DFT results

Crystal; Space group; System; Functional; Remark; Result
gas-phase reaction CH3CH2SH + cyclo[OSiH2OSiH2OSiH2OSiH2] → CH3CH2SSiH2OSiH2OSiH2OSiH2OH; -; "second reactant: a molecular model of a siloxane ring of four Si; surface modeled: silica"; PBE0-D3(BJ)//ωB97X-D3(BJ); not checked against measurements; Δ‡H at 298 K (singlet PES, referenced to separated reactants) 109.3 kJ/mol
one Cs atom on freestanding single-layer h-BN with an isolated N monovacancy; -; adsorbed from above; r²SCAN+rVV10; this method missed its lab check; height above the mid-plane of the sheet 2.88 angstrom
Co substituting for Al at the (112)[1-10] symmetric tilt grain boundary in θ-CuAl2; -; substituting on the most compressed Al site, one solute atom per 0.83 nm²; r2SCAN meta-GGA; "not checked against measurements; a lower, rearranged form isn't counted"; E_seg vs. substitutional solute in bulk CuAl2 (E_seg < 0: segregation favored) -0.90 eV
the gas-phase dissociative electron attachment e⁻ + PCl2(NEtMe) → PCl(NEtMe)⁻ + Cl; -; -; B2GP-PLYP-D3(BJ)//ωB97X-D3(BJ); not checked against measurements; thermodynamic energy threshold E_thr at 0 K 2.25 eV
a-TiO2 (4.1 OH/nm²); -; "reaction MoCl5 → MoCl4* + Cl* at a full inhibitor layer of acetylacetone (enol) (bound by Hacac + OH* → C5H7O2* + H2O; 2.0 per nm²), less one molecule per cell,, in-plane cell area 1.46 nm²"; rev-vdW-DF2//r²SCAN+rVV10; "not checked against measurements; from a constrained structure, not a true saddle; one patch of a glass that a learned potential made; the true top may be higher"; "transition-state energy referenced to the reactants at infinite separation -0.52 eV; barrier height measured from the adsorbed state 0.50 eV; increase in TS energy caused by the inhibitor, relative to the uninhibited surface, each at its best site 0.58 eV"
diamond cubic Si; Fd-3m; interstitial Mn, charge +1, spin 2, about C3v symmetry, nucleus: Si with 4 Si at 2.36 to 2.41 Å and 1 Mn at 2.73 Å, 2.73 Å from the atom with the most spin, mean of 3 alike; PBEsol on HSE06 geometries; -; Voronoi spin population of the atom 0.043 electrons
substitutional Ti at the Ta site 0.8 Å below the Si-terminated TaSi2(10-12) surface; -; -; RPBE on rescaled rev-vdW-DF2 geometries; the same calculation in rev-vdW-DF2 missed its lab check on pure metals; "Ti-for-Ta substitution energy vs. solid titanium and tantalum -0.29 eV; seg. energy (ref. like site at depth 4.2 Å, negative favors this site) -0.13 eV"
Me-amd* + CH3OH* → HMe-amd* + CH3O* on the Rh(111) surface; -; HMe-amd: N,N'-dimethylacetamidine, Me-amd: N,N'-dimethylacetamidinate; harmonic transition-state theory on RPBE//rev-vdW-DF2; -; "200 °C forward rate constant per site at unit coverages, log10(k/s⁻¹) 4.8; 300 °C forward rate constant per site at unit coverages, log10(k/s⁻¹) 5.7; 400 °C forward rate constant per site at unit coverages, log10(k/s⁻¹) 6.4; log10 kb (s⁻¹ per site, unit coverages) at 300 °C 11.7"
amorphous multicomponent oxide with In, Ga and Zn cations in a mole ratio of 1:3:2; -; "O atom (bonded to 1 Ga and 2 Zn; to 2 Ga and 2 Zn without the defect; 2.68 Å from the defect) at interstitial H (charge -1; as H on metal; nearest metals Zn at 1.8 Å, In at 1.8 Å, Ga at 2.6 Å, Zn at 2.9 Å and Zn at 3.0 Å)"; LAK on r²SCAN geometries; "such values missed their lab check; a learned potential made the glass; usually not the lowest form at this charge"; ¹⁷O QCC (C_Q) 3.76 MHz
a vacancy of O at the 180° domain wall on (010) in polar orthorhombic (Pca21) Hf0.5Zr0.5O2; -; with the tetragonal pattern reversed and the polar layers in register, which is locally Pbca, cations ordered in planes that alternate along c, charge +1, defect at (0.25, 0.75, 0.25) of the non-polar parent's cell, 3-fold O site, one defect per 53 Å² of wall; r²SCAN on r²SCAN+rVV10 geometries; "not checked against measurements; uncorrected for its images' field, which can attract the wall"; "binding energy of the defect to the domain wall, positive for attraction 0.001 eV; absolute value of the defect energy difference between the two domains 0.000 eV"
gas-phase dissociative ionization e⁻ + BCl3(SMe2) → BCl3 + Me2S⁺ + 2 e⁻; -; -; ωB97M-V//ωB97X-D3(BJ); not checked against measurements; thermodynamic energy threshold E_thr at 0 K 9.22 eV
Ru(0001) (clean surface); -; "tetrakis(dimethylamido)titanium adsorbed on a full inhibitor layer of bis(dimethylamino)dimethylsilane (bound by SiMe2(NMe2)2 → SiC6H17N2* + ½ H2; 1.9 per nm²), less one molecule per cell,, in-plane cell area 1.57 nm²"; optB88-vdW//r²SCAN+rVV10; "not checked against measurements; it binds more strongly between the inhibitors"; non-dissociative adsorption energy (negative if bound) -1.33 eV
rutile TiO2 with 2 Al_Ti and 1 V_O per 8-f.u. cell; -; epitaxial (100) film at -2% biaxial strain, lowest in energy of the configurations tested, P1, referred to ideal rutile axes, mechanically clamped monodomain at 0 K; DFT-LDA; "the same calculation in r2SCAN+rVV10 missed its lab check; undoped rutile TiO2 comes out much too soft"; "cross-plane relative permittivity εr from the D–E chord between ±1 MV/cm 35.1; out-of-plane polarization change ΔP⊥ under a field of 1 MV/cm applied in the stiffer sense 2.82 μC/cm²; electrostatic energy density stored at 1 MV/cm in the dielectrically stiffer direction along the film normal 1.39 J/cm³"
vacuum-separated HfO2 (100) slab containing 6 cation planes and constructed from the non-centrosymmetric orthorhombic structure (space group Pca2_1); -; polar axis along c, 1 HF adsorbed on each surface per 25 Å² cell; r²SCAN+rVV10; "not checked against measurements; sensitive to the arrangement of H"; "absolute vacuum-level difference between the two surfaces 0.00 eV; ionisation energy change ΔIE from the bare film (bulk band-edge reference, two-face average) 0.04 eV"
zinc-blende Ge0.5Si0.5; F-43m, #216; Sn at the Si position, modeled as ordered, uncharged defects at 1E20/cm³; PBEsol (partly with r²SCAN force constants) + T-matrix and Boltzmann transport; "the same calculation in r2SCAN missed its lab check; the real, disordered material conducts heat much less well"; "suppression of the phonon thermal conductivity at 300 K 55 %; additional thermal resistivity at 300 K 11 m K/kW"
bare Cu(111); -; "reaction BuNH2 → C4H10N* + H* (by N-H scission; BuNH2 = butylamine), 0.88 nm² cell, gas at 10 Pa"; transition-state theory on r²SCAN+rVV10; this method missed its lab check on sticking probabilities; "log10 of the pre-exponential factor for the reaction from the adsorbed state in s⁻¹ at 250 °C 13.5; log10 k_fwd (k_fwd in s⁻¹, adsorbed reactant) at 250 °C -0.3"